DFT results

ωB97X-D3(BJ) run on gaseous WI2⁺, quartet, cation of: tungsten diiodide finished: Hirshfeld partial charge on tungsten = 0.56 e, net charge on each I atom from Hirshfeld population analysis = 0.22 e, integrated spin density on the W atom (Hirshfeld partitioning) = 3.00, Hirshfeld spin population ρ_spin of each I = 0.00
r2SCAN+rVV10//rev-vdW-DF2 run on adsorbed CH3OH on the Si termination of C49-TiSi2(021) (indexed with a < c < b) (remark: the same calculation in rev-vdW-DF2 missed its lab check on binding energies) finished: ΔG_ads (harmonic approximation, 200 °C, 10 Pa) = 0.59 eV, ΔG_ads (harmonic approximation, 300 °C, 10 Pa) = 0.82 eV, ΔG_ads (harmonic approximation, 400 °C, 10 Pa) = 1.04 eV